Formula & Space group & Case & Method & Remark & Electron affinity [eV] \\
\hline
hexagonal NbNaS$_{2}$ & P6$_{3}$/mmc & (0001) surface, terminated by a half-occupied layer of Na, with S beneath, from the bulk band edges & r²SCAN & The ionisation energy lies outside the usual range, so it may be wrong & 0.98 \\
In4(P2S6)3 & P21/c & (10-1) surface, ending in S (out of In2P2S6) over PS3 (out of InP2S6), InPS3 (out of InP2S6), In2P2S5 (out of In2P2S6) and InP2S6, from the bulk band edges & r2SCAN+rVV10 & - & 4.68 \\
rhombohedral MgS & R3m & (01$\bar{1}$2) surface, terminated by a half-occupied layer of Mg, with S, Mg, S and Mg beneath, from the bulk band edges & r²SCAN & - & 3.18 \\
beta-TiLi$_{2}$O$_{3}$ & C2/c & (1 0 1) surface, TiLi2O3-terminated, with TiLi2O3 beneath, from the bulk band edges & r²SCAN & - & 2.80 \\
cubic MgO$_{2}$ & - & (1 1 0) surface, O-terminated, with Mg$_{2}$O$_{2}$ beneath, from the bulk band edges & HSE06 & - & 0.90 \\
monoclinic SnGe$_{4}$O$_{9}$ & C2 & (1 0 0) surface, O-terminated, with Ge (out of GeO), O (out of GeO) and O beneath, from the bulk band edges & HSE06 & - & 3.46 \\
LaSeF & P63/mmc & (0001) surface, ending in half a plane of LaF over Se, from the bulk band edges & r²SCAN & - & 2.19 \\
monoclinic Sc$_{2}$Si$_{9}$B$_{36}$C & Cm & (2 0 $\bar{1}$) surface, terminated by 2 Sc, with Si beneath, from the bulk band edges & HSE06 & - & 3.85 \\
U(BH4)4 & Cmcm & (100) surface, ending in 2 H over H, B, H (out of 3 H) and 2 H, from the bulk band edges & r2SCAN+rVV10 & - & 6.64 \\
tetragonal GaAg$_{2}$BSe$_{4}$ & I$\bar{4}$ & (1 0 2) surface, Se-terminated, with Ag$_{2}$GaBSe beneath, from the bulk band edges & r²SCAN & - & 4.31 \\
Ca2SrBaSe4(10-1) surface & #10 & BaCaSe2 termination above Se, from the bulk band edges & r2SCAN+rVV10 & - & 2.20 \\
monoclinic Ti$_{4}$Gd$_{2}$O$_{11}$ & C2/c & (1 0 0) surface, O-terminated, with Gd beneath, from the bulk band edges & HSE06 & - & 2.90 \\